Computed values

Task: estimate the rev-vdW-DF2 result for Zr2AgAl2 [P4/mbm, tetragonal].
Answer: DOS near E_F (about ±0.2 eV) 0.468 states/eV per atom

Task: estimate the LAK result for ordered Sc2Te1.75Se1.25 [P1, triclinic] (remark: doubtful: it includes the strain energy of another functional's geometry).
Answer: mixing energy relative to Sc2Te3 and Sc2Se3 in the Fddd structure 25.01 meV/atom

Q: What does SevenNet-l3i5 (machine-learned potential) give for AlGa3Sb4O16 [C2, monoclinic]?
A: The incompressibility is 179 GPa.

Task: estimate the r2SCAN result for a neutral Mn vacancy (next to 4 Nb and 4 Ti) in Ti2NbMn3 [P4/mmm] (24-atom cell) (remark: doubtful).
Answer: mean outward NN displacement Δr around the defect -0.044 Å and maximum displacement of a host atom from its unrelaxed position 0.065 Å